DFT results

| Compound | Case | Theory | Remark | In 3d core-level shift (CLS) from the mean In binding energy in the pristine film [eV] |
|---|---|---|---|---|
| non-crystalline InGaZnO<sub>4</sub> | In atom (with a share of the trapped electrons; neighbours O at 2.21, 2.25, 2.26 and 2.28 Å; nearest metal In at 2.83 Å; 1.59 Å from the defect) at an O vacancy holding one H (charge -1; as H on metal; the missing O was bonded to 3 In and 1 Ga; nearest metals In at 1.6 Å, In at 1.8 Å, In at 2.2 Å, Zn at 3.5 Å and Ga at 3.6 Å) | r2SCAN ΔSCF | not checked against measurements; a learned potential made the glass; metals trap two of the electrons, and in HSE06 such forms are almost never as stable as charge +1; without the cell's charged background, about 0.2 eV higher per unit of positive charge | -0.11 |